Relaxed structures from a DFT study of interstitial O near the interface of SiO2 on the polar faces of GaN

They can include metastable forms and reference structures, such as a clean host or a free molecule. Learned potentials proposed many of the starting structures, and made any amorphous part.

A periodic cell (Ga158H12N150O147Si66, charge -2), relaxed in HSE06:
533
Lattice="11.0371 11.4701 0 -11.9201 11.4701 0 0.483 -0.349 25.1699" pbc="T T T"
N -9.178 8.865 0.446
N 2.302 8.861 0.43
N -3.021 7.223 0.503
N -3.468 18.687 0.518
N -6.888 11.129 0.616
N 4.593 11.127 0.604
N -2.1 4.197 0.697
N 3.223 5.742 0.717
N 0.116 6.491 0.714
N -6.067 8.027 0.689
N 5.408 8.022 0.693
N -2.544 15.668 0.701
N 5.806 16.365 0.736
N 2.781 17.22 0.71
N -0.327 17.964 0.722
N -0.773 9.577 0.817
N -3.766 10.369 0.846
N 1.444 11.942 0.837
N 0.564 14.954 0.842
N -5.675 16.36 0.753
N -1.215 21.047 0.836
N -1.171 1.201 0.915
N 1.008 3.478 0.856
N 7.717 10.364 0.854
N -10.035 11.943 0.863
N -1.612 12.675 0.901
N -4.728 13.408 0.907
N 6.754 13.407 0.896
N -7.81 14.201 0.978
N 3.667 14.205 0.954
Ga -7.406 9.361 1.228
Ga 4.07 9.361 1.22
Ga -3.467 5.449 1.263
Ga 1.879 7.073 1.263
Ga -1.226 7.749 1.254
Ga -4.281 8.563 1.33
Ga 7.193 8.559 1.338
Ga -10.455 10.101 1.332
Ga 1.025 10.1 1.31
Ga 3.273 12.367 1.347
Ga -3.91 16.914 1.278
Ga 1.437 18.545 1.27
Ga -1.67 19.219 1.266
Ga -2.507 2.447 1.444
Ga 2.762 4.004 1.444
Ga -0.359 4.751 1.366
Ga 4.995 6.213 1.38
Ga -5.166 11.597 1.404
Ga 6.313 11.598 1.393
Ga -8.205 12.364 1.372
Ga -2.948 13.916 1.442
Ga 2.32 15.479 1.426
Ga -0.802 16.222 1.367
Ga 4.556 17.686 1.369
Ga 0.557 1.715 1.512
Ga -2.028 10.904 1.487
Ga 9.449 10.901 1.506
Ga 0.119 13.187 1.492
Ga -6.042 14.667 1.541
Ga 5.436 14.669 1.518
N -3.424 5.504 3.246
N 1.895 7.047 3.238
N -1.234 7.78 3.233
N -7.39 9.327 3.221
N 4.09 9.322 3.208
N 1.453 18.529 3.243
N -1.677 19.256 3.247
N -0.337 4.728 3.317
N -6.493 6.267 3.303
N 4.984 6.262 3.315
N -4.291 8.548 3.276
N 7.184 8.543 3.284
N 1.016 10.073 3.265
N 6.307 11.599 3.342
N -8.245 12.367 3.343
N 3.233 12.367 3.314
N -0.782 16.205 3.316
N -3.866 16.972 3.261
N 0.575 21.548 3.286
N 0.577 1.684 3.426
N 2.764 3.981 3.372
N -2.067 10.856 3.402
N 9.41 10.853 3.423
N -5.17 11.601 3.357
N 0.136 13.158 3.404
N -2.973 13.917 3.385
N 8.504 13.916 3.389
N -6.053 14.668 3.449
N 5.426 14.67 3.423
N 2.322 15.461 3.35
Ga 0.114 6.529 3.901
Ga -2.978 7.267 3.937
Ga -6.066 8.058 3.927
Ga 5.407 8.056 3.93
Ga -9.133 8.824 3.936
Ga 2.347 8.818 3.916
Ga -0.749 9.548 3.936
Ga 2.773 17.251 3.942
Ga -0.326 18.002 3.906
Ga -3.419 18.737 3.947
Ga -1.198 1.178 4.034
Ga 0.995 3.481 4.003
Ga -2.111 4.249 3.966
Ga -5.167 5.004 3.978
Ga 3.213 5.775 3.951
Ga -3.841 10.324 3.983
Ga 7.627 10.323 3.982
Ga -6.935 11.086 3.974
Ga 4.538 11.085 3.952
Ga -10.013 11.853 3.977
Ga 1.465 11.855 3.952
Ga -1.636 12.647 4.021
Ga -4.725 13.379 4.029
Ga 6.741 13.378 4.014
Ga -7.837 14.156 4.016
Ga 3.639 14.159 3.986
Ga 0.556 14.955 3.987
Ga -2.55 15.714 3.976
Ga -5.607 16.474 3.995
Ga -1.184 21.019 3.957
N 0.996 3.46 5.928
N -2.114 4.244 5.909
N 3.23 5.755 5.89
N 0.121 6.518 5.864
N -2.981 7.273 5.891
N 5.421 8.049 5.895
N -6.051 8.055 5.889
N -9.129 8.834 5.889
N 2.357 8.812 5.862
N -0.753 9.552 5.875
N -3.837 10.327 5.932
N 7.626 10.323 5.93
N -6.93 11.091 5.93
N 4.542 11.085 5.899
N 1.447 11.848 5.889
N -10.027 11.852 5.923
N 6.724 13.383 5.942
N 3.636 14.167 5.917
N 0.555 14.943 5.905
N -2.554 15.707 5.919
N -5.616 16.472 5.936
N 5.86 16.472 5.915
N 2.788 17.243 5.875
N -0.319 18.001 5.866
N -3.42 18.745 5.904
N -1.179 21.031 5.902
N -1.638 12.633 5.952
N 9.839 12.634 5.972
N -4.735 13.388 5.961
N -7.838 14.162 5.96
Ga -0.338 4.728 6.532
Ga 1.902 7.03 6.494
Ga -1.216 7.787 6.532
Ga 1.007 10.06 6.522
Ga 3.21 12.367 6.53
Ga 0.146 13.149 6.549
Ga 8.487 13.922 6.541
Ga 2.315 15.467 6.538
Ga -0.773 16.207 6.526
Ga 1.464 18.509 6.503
Ga -1.654 19.262 6.542
Ga 0.589 1.67 6.573
Ga 2.75 3.989 6.563
Ga -3.434 5.508 6.596
Ga 4.981 6.272 6.58
Ga -4.289 8.549 6.577
Ga 7.181 8.546 6.58
Ga -7.365 9.309 6.58
Ga 4.106 9.317 6.573
Ga -2.057 10.832 6.57
Ga 9.404 10.819 6.555
Ga -5.158 11.599 6.583
Ga 6.295 11.597 6.581
Ga -8.269 12.36 6.564
Ga -2.963 13.91 6.577
Ga -6.054 14.684 6.573
Ga 5.404 14.687 6.56
Ga -3.864 16.975 6.607
Ga 4.543 17.744 6.571
Ga 0.57 21.549 6.582
N 1.924 7.012 8.412
N 1 10.026 8.448
N 3.2 12.373 8.448
N 1.483 18.518 8.418
N 0.601 1.657 8.523
N 2.72 3.991 8.497
N -0.344 4.697 8.468
N -6.479 6.275 8.518
N 4.988 6.266 8.538
N -1.226 7.776 8.475
N 7.188 8.55 8.539
N -4.276 8.558 8.534
N -7.349 9.31 8.545
N 4.121 9.319 8.537
N -2.029 10.828 8.517
N 9.418 10.806 8.498
N -5.148 11.605 8.529
N 6.294 11.6 8.529
N -8.277 12.362 8.508
N 0.169 13.155 8.472
N -2.965 13.897 8.507
N 8.471 13.917 8.46
N -6.061 14.687 8.516
N 5.392 14.694 8.493
N 2.298 15.49 8.452
N -0.787 16.199 8.451
N -1.669 19.271 8.487
N -3.453 5.5 8.551
N -3.884 16.969 8.566
N 0.568 21.556 8.55
Ga 0.152 6.505 8.993
Ga 9.815 12.638 9.015
Ga -0.284 17.994 8.995
Ga -2.118 4.213 9.132
Ga 2.324 8.775 9.104
Ga -6.924 11.125 9.126
Ga 1.448 11.813 9.108
Ga -1.581 12.645 9.128
Ga 6.704 13.412 9.13
Ga -7.861 14.186 9.067
Ga 3.587 14.186 9.084
Ga -2.533 15.678 9.149
Ga 1.893 20.257 9.146
Ga 0.972 3.447 9.189
Ga 3.213 5.757 9.176
Ga -2.974 7.273 9.203
Ga -6.011 8.017 9.216
Ga 5.445 8.031 9.213
Ga -0.726 9.526 9.194
Ga -3.789 10.34 9.185
Ga 7.648 10.343 9.176
Ga 4.498 11.153 9.171
Ga -10.015 11.856 9.232
Ga -4.73 13.407 9.16
Ga 0.562 14.953 9.155
Ga 5.81 16.444 9.249
Ga 2.779 17.237 9.181
Ga -3.415 18.75 9.207
Ga -1.183 21.012 9.21
Ga -5.652 16.45 9.252
N 0.215 6.483 10.856
N 9.784 12.65 10.888
N -7.915 14.214 10.948
N 3.534 14.206 10.946
N -0.23 18.027 10.856
N 2.373 8.726 11.033
N 1.43 11.685 10.982
N -1.53 12.661 11.029
N -2.132 4.196 11.068
N 3.231 5.732 11.095
N -9.102 8.816 11.088
N -3.722 10.37 11.117
N 7.706 10.378 11.117
N -6.934 11.149 11.095
N -4.753 13.415 11.103
N 6.678 13.42 11.061
N 0.481 14.99 11.09
N -2.556 15.663 11.086
N 2.797 17.258 11.067
N 0.897 3.411 11.206
N -2.978 7.255 11.178
N -5.981 8.054 11.229
N 5.462 8.056 11.228
N -0.7 9.426 11.199
N 4.453 11.177 11.151
N 5.771 16.419 11.248
N -3.423 18.741 11.183
N -1.148 20.967 11.245
N -9.991 11.869 11.283
N -5.701 16.421 11.262
Ga -7.339 9.336 11.464
Ga 4.087 9.358 11.462
Ga -0.384 4.82 11.604
Ga -1.134 7.577 11.642
Ga -0.79 16.323 11.565
Ga 0.425 1.558 11.704
Ga -1.907 10.879 11.73
Ga 9.509 10.91 11.665
Ga -5.101 11.618 11.718
Ga 6.273 11.646 11.697
Ga -8.166 12.501 11.721
Ga 0.286 13.095 11.745
Ga -2.915 13.846 11.716
Ga 8.456 13.874 11.653
Ga -6.175 14.572 11.723
Ga 5.245 14.571 11.719
Ga -1.58 19.07 11.668
Ga 2.721 3.975 11.783
Ga -3.477 5.44 11.777
Ga 1.892 6.973 11.761
Ga 1.089 9.994 11.81
Ga -3.891 16.906 11.775
Ga 1.472 18.445 11.761
Ga -4.2 8.628 11.9
Ga 7.248 8.628 11.882
Ga 3.021 12.559 11.855
Ga 2.237 15.336 11.914
Ga 0.647 21.492 11.915
Ga 4.907 6.269 11.955
Ga 4.44 17.715 11.954
O 1.693 13.348 12.935
O -1.29 17.506 13.046
O -0.832 6.015 13.065
O 10.532 11.825 13.173
O -7.034 13.516 13.208
O 4.586 13.645 13.235
H 2.718 3.898 13.314
H 1.691 6.897 13.277
H 2.406 15.905 13.322
H 1.227 18.453 13.274
O -5.377 11.214 13.431
O -1.249 11.364 13.383
O 6.231 11.351 13.447
O 8.535 13.496 13.426
O -3.028 13.351 13.455
O -3.282 5.327 13.57
O 1.586 9.746 13.551
O -3.731 16.769 13.569
O -4.056 8.956 13.699
O 7.397 8.966 13.675
O 0.978 21.209 13.671
O 4.77 6.396 13.786
O 4.335 17.876 13.791
Si 9.398 12.419 14.241
Si -2.298 17.02 14.235
Si -1.864 5.583 14.254
Si -2.213 12.263 14.33
Si 7.086 10.39 14.389
Si -4.51 10.324 14.45
O 8.525 11.134 14.728
Si -6.965 13.874 14.81
Si 4.558 13.967 14.815
O -8.291 8.12 14.942
Si 2.388 9.504 14.904
O -5.874 15.091 14.893
O -1.771 15.678 14.938
O -1.344 4.266 15.016
O 3.121 8.059 14.974
Si -9.147 9.487 14.955
O 3.576 10.612 14.974
O -8.067 10.706 15.018
O -3.242 11.192 15.008
O 5.67 15.157 14.96
Si 3.915 6.667 15.127
Si 3.483 18.159 15.129
O 2.822 5.462 15.328
O -1.838 6.831 15.292
O -8.414 14.36 15.342
O -2.291 18.255 15.289
O -1.35 13.094 15.438
O 3.129 14.483 15.355
O 2.332 17.019 15.375
O -0.895 1.687 15.475
O 0.98 3.494 15.699
O -5.547 10.127 15.7
O 6.133 10.287 15.711
O -6.5 12.643 15.737
O 4.968 12.7 15.736
O 0.54 14.958 15.705
Si 2.494 4.004 15.934
Si -1.022 14.612 15.897
Si 2.042 15.518 15.923
Si -0.586 3.205 15.957
Si -6.825 11.07 15.993
Si 4.754 11.111 15.962
O -4.076 5.842 16.089
O -4.556 17.291 16.051
O 1.465 9.619 16.222
Si -5.149 15.764 16.175
Si 6.368 15.793 16.247
O 1.031 20.975 16.312
Si -3.4 18.39 16.439
O -6.675 6.767 16.543
O 4.782 6.756 16.543
Si -2.931 6.947 16.462
O -3.294 8.514 16.681
O 8.183 8.499 16.659
O -4.029 14.743 16.712
O 7.49 14.765 16.776
O -1.018 9.913 16.872
O -1.451 21.34 16.897
O -6.297 15.89 17.317
O -1.577 14.766 17.441
O 5.228 15.919 17.395
O -1.1 3.331 17.509
O 2.63 4.093 17.522
Si 0.475 9.626 17.465
Si 8.987 9.634 17.505
Si -2.489 9.663 17.503
O -7.282 10.836 17.527
O 4.272 10.823 17.485
O 2.17 15.604 17.519
Si 0.021 21.045 17.532
O -3.443 10.944 17.734
O 8.094 10.968 17.71
Si 5.269 5.912 17.857
O -2.338 6.481 17.896
Si 4.842 17.42 17.878
O -2.81 17.931 17.873
Si -3.094 14.645 18.036
Si -2.624 3.203 18.102
O 0.53 8.198 18.264
O 0.049 19.637 18.35
O -10.576 10.787 18.536
O 0.912 10.813 18.5
O -4.863 6.45 18.72
O 6.599 6.399 18.7
O -3.363 13.277 18.84
Si 2.735 4.863 18.915
O 4.064 5.795 18.925
O 8.162 13.287 18.88
Si 2.312 16.348 18.916
O 3.619 17.315 18.927
O -2.112 9.21 19.021
O 9.324 9.17 19.026
Si 4.448 11.306 19.011
Si -3.939 11.785 19.032
Si 7.571 11.792 19.019
O -3.08 4.377 19.136
Si -3.329 5.984 19.08
Si -7.065 11.306 19.053
O -3.542 15.812 19.083
Si -3.783 17.415 19.06
O 1.455 5.822 19.166
O -5.526 11.753 19.212
O 5.983 11.769 19.178
O 1.019 17.271 19.23
O -7.951 12.642 19.312
O 3.556 12.638 19.265
Si 0.99 7.323 19.551
Si 0.54 18.76 19.621
O 2.854 3.662 19.974
O -7.475 10.056 20.029
O 4.029 10.063 19.995
Si 0.757 11.344 20.028
O 2.482 15.137 19.957
Si -10.743 11.32 20.062
O 2.271 8.058 20.203
O 1.619 1.391 20.295
O 1.215 12.879 20.263
Si -8.829 13.576 20.306
Si 2.694 13.577 20.269
O 1.813 19.514 20.265
Si -2.04 10.123 20.36
Si 9.411 10.083 20.365
O -3.329 11.09 20.373
O 8.139 11.069 20.362
O -2.871 6.647 20.473
O -0.779 11.125 20.455
O 10.679 11.074 20.473
O -3.32 18.064 20.459
O -0.24 7.158 20.62
O -0.693 18.584 20.679
Si 2.868 9.382 20.914
Si -8.626 9.376 20.956
O 1.675 10.466 21.021
O -9.82 10.459 21.063
Si -1.691 7.389 21.293
Si -2.163 18.815 21.303
O -1.964 8.975 21.48
O -2.451 20.401 21.481
O -7.997 13.672 21.687
O 3.523 13.655 21.652
O 4.916 11.515 22.347
O 3.237 8.926 22.437
O -6.583 11.527 22.354
O -8.243 8.94 22.479
O -1.806 6.782 22.82
Si -7.109 12.961 22.816
Si 4.389 12.952 22.798
O -2.279 18.222 22.83
O -5.75 8.975 23.418
O 5.722 8.964 23.418
O 4.936 4.511 23.494
O -0.42 4.606 23.539
O 1.14 7.646 23.508
O 4.49 15.974 23.492
O -0.862 16.08 23.548
O 0.687 19.126 23.528
O -1.685 2.241 23.615
O -3.111 4.418 23.627
O 2.337 5.046 23.564
O -5.9 13.73 23.578
O -2.127 13.718 23.611
O 5.594 13.728 23.562
O -3.559 15.888 23.641
O 1.896 16.531 23.557
O -4.496 6.583 23.651
O 6.969 6.572 23.664
O 0.678 12.65 23.728
O 1.117 1.187 23.751
O 4.268 6.929 23.813
O 8.313 8.641 23.84
O -3.163 8.654 23.825
Si 2.306 8.7 23.767
Ga -5.883 10.714 23.793
O -1.579 10.667 23.834
Ga 5.604 10.705 23.79
O 9.907 10.656 23.842
O -4.139 11.237 23.815
O 7.349 11.224 23.817
O 3.841 18.4 23.806
Si 1.851 20.179 23.797
Ga 0.772 5.9 23.929
Si -2.944 7.072 23.935
O -9.831 10.207 23.889
O 1.668 10.203 23.86
O 3.253 12.517 23.939
Ga 0.329 17.375 23.935
Si -1.684 3.778 24.045
O -8.231 12.516 23.966
Ga -5.317 15.485 23.976
Ga 6.165 15.487 23.959
Si -3.399 18.527 23.953
Ga -0.628 0.897 24.115
Si 3.783 5.395 24.094
Si -5.735 7.574 24.091
Si 5.733 7.566 24.098
Ga -1.067 12.375 24.102
Si -2.128 15.252 24.051
Si 3.344 16.872 24.087
Si -3.042 10.183 24.251
Si 8.444 10.171 24.26
Si -9.611 11.753 24.278
Si 1.875 11.751 24.252
H 1.501 3.069 25.006
H -0.348 9.347 24.973
H 7.213 13.021 25.042
H 1.053 14.552 24.99
H -0.786 20.821 24.992
H -4.278 13.021 25.053
H -7.242 13.864 25.134
H 4.23 13.872 25.111
